Simulation summary

compound & case & method & r(Al–I) for the bond made in the reaction [Å] & Mayer bond order (MBO) of the Al–I bond created during the reaction \\
\hline
the transition state of the gas-phase ligand exchange MoO2I2 + Al(N(CH3)2)3 → MoO2(N(CH3)2)I + Al(N(CH3)2)2I & singlet path, step 2 of 2 & ωB97X-D3(BJ) & 2.61 & 0.62 \\